Calculated properties

Crystal; Space group; Case; Method; Work function Φ [eV]
Fe2Al2SiB6; Cmmm; (111) surface; PBEsol; 4.37
(101̄4)-oriented Y₂AsTe surface; R3̄m; -; r²SCAN+rVV10; 3.07